Calculated properties

SiO₂(101) (α-cristobalite, 4.9 single silanols/nm²), band of the Si-O stretch of OH bonded to Si (the lower in wavenumber of 2 such; one mode per cell) at the reacting site after the step Zn-O-H* + Hf(NMe2)4 → Zn-O-Hf(NMe2)3* + HNMe2 (earlier: ZnMe2 binds at O-H and loses Me as CH4, then H2O replaces the grafted group's Me with OH, releasing CH4), 1.6 nm² cell | PBEsol (remark: the product may have lower forms) | mean bond length ⟨r⟩ of the stretching bonds 1.639 Å
otherwise H-terminated Si(110), band of the Si-H stretch of SiH bonded to three Si (the lower in wavenumber of 2 such; one mode per cell) at the reacting site after the step H2O(g) → OH* + H* (at two bonded surface atoms (bare Si and bare Si)), 1.3 nm² cell | PBEsol (remark: the product may have lower forms) | mean bond length ⟨r⟩ of the stretching bonds 1.520 Å
β-Si3N4(0001) with 6.0 NH2 and 6.0 NH per nm², band of the symmetric N-H stretch of NH2 bonded to Si (one mode per cell) at the reacting site after the step N-H* + Hf(NMe2)4 → N-Hf(NMe2)3* + HNMe2, 1.5 nm² cell | PBEsol (remark: the product may have lower forms) | mean bond length ⟨r⟩ of the stretching bonds 1.024 Å
uncovered (0001) face of ruthenium, band of the C-H stretch of CH bonded to two C, Pt and Ru (4 modes per cell) at the reacting site after the step Pt(MeCp)Me3 → C9H15Pt* + H* (Pt(MeCp)Me3 dissociates at a C-H bond of the ring's methyl), 1.0 nm² cell | PBEsol (remark: the product may have lower forms) | mean bond length ⟨r⟩ of the stretching bonds 1.095 Å
hydroxylated monoclinic HfO2(-111), with 2.3 terminal OH and 2.3 bridging OH per nm², band of the O-H stretch of OH bonded to Hf (one mode per cell) at the reacting site before the step O-H* + GaEt3 → O-GaEt2* + C2H6, 1.3 nm² cell | r2SCAN+rVV10 | mean bond length ⟨r⟩ of the stretching bonds 0.961 Å | bond-parallel Cartesian force constant k∥ between the two bonded atoms 49.7 eV/Å²
hydroxylated α-Al2O3(0001), with 15.3 bridging OH per nm², band of the O-H stretch of OH bonded to two Al (the lower in wavenumber of 2 such; 2 modes per cell) at the reacting site before the step O-H* + HfBr4 → O-HfBr3* + HBr, 1.4 nm² cell | rev-vdW-DF2 | mean bond length ⟨r⟩ of the stretching bonds 0.972 Å
bare Ir(111), band of the Ir-C stretch of CH3 bonded to Ir (one mode per cell) at the reacting site before the step Me* + H* → CH4 (earlier: CH4 dissociates at a bond to H), 1.0 nm² cell | rev-vdW-DF2 | mean bond length ⟨r⟩ of the stretching bonds 2.128 Å